DFT results

Task: estimate the PBE result for YLaO$_3$ in No. 156.
Answer: ΔE$_f$ -3.47 eV/atom

Task: estimate the MACE-MPA-0 (machine-learned potential) result for TiCdO$_2$S in No. 123.
Answer: ΔE$_f$ -1.80 eV/atom